Simulation summary

Mg3NiO4 [I4/mmm] was studied in GGA-PBEsol, where its bulk modulus equals 172 GPa.